crystal & theory & remark & result \\
\hline
glassy B16Co24Ni60 & r2SCAN meta-GGA & a learned potential made the glass; this method failed its lab check & lattice thermal conductivity at 300 K 1 W/(m K) \\
Si0.58Y0.37Al0.05OxNy glass (N/(N+O) = 0.44) & r2SCAN+rVV10 & a learned potential made the glass & constant-volume specific heat (harmonic approximation, 100 K) 0.197 J g⁻¹ K⁻¹; constant-volume specific heat (harmonic approximation, 150 K) 0.311 J g⁻¹ K⁻¹; constant-volume specific heat (harmonic approximation, 200 K) 0.407 J g⁻¹ K⁻¹; constant-volume specific heat (harmonic approximation, 250 K) 0.485 J g⁻¹ K⁻¹; constant-volume specific heat (harmonic approximation, 300 K) 0.549 J g⁻¹ K⁻¹; constant-volume specific heat (harmonic approximation, 400 K) 0.639 J g⁻¹ K⁻¹ \\
Nb0.61Ge0.25Ga0.14O2.235 glass & r2SCAN+rVV10 & a learned potential made the glass & gravimetric density 4.151 g cm⁻³; Young's modulus of elasticity 65.096 GPa; mean cation coordination number 5.065; mean bond length 1.902 Å; formation energy relative to the pure elements -2.474 eV per atom \\
amorphous In54Sn31Si15 oxide & r2SCAN with HSE06's shift & a learned potential made the glass & n(633 nm) 2.002 \\